Calculated properties

At the PET-MAD-S 1.6 (machine-learned potential) level, B4N2PAs [P3m1] shows a lowest optical phonon at the zone centre (negative if imaginary) of 139.5 cm⁻¹.